Computed values

## BMe3 adsorbed on bare Si(100), with buckled dimers (p(2×2)), undissociated, 0.85 molecules/nm²
r2SCAN+rVV10 results
remark: this method missed its lab check; at best metastable, as a reacted form is lower in r2SCAN+rVV10
adsorption energy (negative if bound): -0.61 eV

## GaMe3 adsorbed on amorphous Al2O3 with 7.2 OH per nm², undissociated, 0.90 molecules/nm²
rev-vdW-DF2//r2SCAN+rVV10 results
remark: not checked against measurements; one small patch, and a learned potential made the glass; the surface is metastable, as it has a lower form; a bond of the surface opens
adsorption energy (negative if bound): -1.08 eV

## N₂H₄ adsorbed on a bare AlN(101̄0) slab, undissociated, 1.08 molecules/nm²
r2SCAN+rVV10 results
remark: not checked against measurements
adsorption energy (negative if bound): -2.68 eV

## CH3OH adsorbed on Ir(211) precovered with 1.6 hfac per nm², 1.82 nm² cell, hfac: hexafluoroacetylacetonate
r2SCAN+rVV10//rev-vdW-DF2 results
remark: the same calculation in rev-vdW-DF2 missed its lab check on clean surfaces
adsorption energy (negative if bound): -1.56 eV

## HCl adsorbed on the mixed aluminum/nickel-terminated (110) face of NiAl already covered with 8.5 chlorine atoms per square nanometer, periodic surface cell of 0.94 square nanometres
rev-vdW-DF2 results
remark: this method missed its lab check on clean surfaces
adsorption energy (negative if bound): -0.14 eV
change in adsorption energy from the clean surface (positive if weaker): 0.09 eV

## SiMe3(NMe2) adsorbed on bare Cu(111), coverage 1.14 per nm², intact
RPA@PBEsol//r2SCAN+rVV10 results
remark: not checked against measurements
adsorption energy (negative if bound): -0.46 eV

## AlH3(N(CH3)3) adsorbed on Co(0001)
rev-vdW-DF2 results
remark: this method missed its lab check
adsorption energy (negative if bound): -2.90 eV
formation energy (against Al(s), CH4(g), NH3(g) and H2(g)): -0.30 eV

## Hf(MeCp)2Me(OMe) adsorbed on hydroxylated anatase TiO2(001), with 4.7 terminal OH per nm², undissociated, 0.39 molecules/nm²
r2SCAN+rVV10 results
remark: not checked against measurements; the real surface's reconstruction is left out
adsorption energy (negative if bound): -1.21 eV

## CHF₃ on clean monoclinic ZrO₂(1̄11), undissociated, 0.75 molecules/nm²
rev-vdW-DF2//r2SCAN+rVV10 results
remark: not checked against measurements
adsorption energy (negative if bound): -0.55 eV

## CH₃N(CH₃)CH₂C(CH₃)O/θ-CuAl₂(001) (Al-terminated)
optB88-vdW//rev-vdW-DF2 results
remark: the same calculation in rev-vdW-DF2 missed its lab check
adsorption energy (negative if bound): -3.08 eV
formation energy (against CH4(g), H2O(g), NH3(g) and H2(g)): 2.26 eV

## RuCp2 adsorbed on β-Si3N4(0001) with 6.0 F and 6.0 NH per nm², coverage 0.67 per nm², intact
CCSD(T)-corrected RPA+rSE//r2SCAN+rVV10 results
remark: not checked against measurements; the cluster correction is less sure than usual
adsorption energy (negative if bound): -0.43 eV

## cyclo[CH(CH(CH3)2)CH2CH2CH(CH3)CH2CH2] adsorbed on Ru(0001)
rev-vdW-DF2 results
remark: this method missed its lab check
adsorption energy (negative if bound): -1.10 eV
formation energy (against CH4(g) and H2(g)): 5.13 eV